According to r2SCAN, Rb$_{3}$TlBe$_{2}$F$_{8}$ (space group P$\bar{3}$m1, trigonal) has an energy offset between the first and second valence bands of 0.93 eV.